Calculated properties

nickel monosilicide (NiSi) [Pnma], interstitial H paired with C sitting off-centre in the Ni vacancy, MnP-type, supercell with 96 lattice sites; PBEsol on rescaled r²SCAN geometries (remark: not checked against measurements; may include binding to the vacancy beside C; the interaction reaches far, so further shells and periodic images may matter); binding energy (of the most stable configuration found, positive if they attract): 0.869 eV
arsenic dangling bond backed by two Ga atoms and one As atom, near an Al₂O₃/GaAs(001) (As-terminated) interface, 1.2 Å into the GaAs from interface 1, the upper As-terminated (001) face of GaAs against Al2O3, total charge 0, reaction: among the atoms of As• + HCl, a step that breaks Cl-H and forms As-H; HSE06 (remark: one path at one site in one model; not checked against measurements); energy of the initial state relative to the neutral passivated site alone and a free H atom: -1.18 eV; energy of the final state relative to the neutral passivated site alone and a free H atom: -2.93 eV
baddeleyite (zirconium oxide), Sc atom occupying a Zr lattice site next to a N atom occupying an O lattice site, charge +1, spin 1/2, on the O site with 3 Zr at a mean 2.09 Å, about C1 symmetry, nucleus: Sc with 6 O at 2.06 to 2.27 Å and 1 N at 2.13 Å, part of the defect, 2.13 Å from the atom with the most spin; HSE06; net spin on the atom (in its Voronoi cell): -0.004 electrons; net s spin on the atom (in its PAW sphere): -0.001 electrons; net p spin on the atom (in its PAW sphere): -0.001 electrons; net d spin on the atom (in its PAW sphere): -0.007 electrons
splitting of Rh(CH₂CHCH₂)(CO)₂* into Rh(CO)₂* and CH₂CHCH₂* on the (111) face of rhodium with preadsorbed hydrogen at 9.9 × 10¹⁴ cm⁻², surface cell area 1.01 nm²; r²SCAN+rVV10//rev-vdW-DF2 (remark: the same calculation in rev-vdW-DF2 missed its lab check on clean surfaces' barriers; the barrier may be too high, as the path starts above the reactants' lowest state; the slab's lower magnetic state isn't used); activation barrier from the adsorbed reactant: 1.66 eV; energy of the transition state relative to the gas-phase reactant: -1.86 eV; energy of the transition state less that on the clean surface, both relative to the gas: 1.42 eV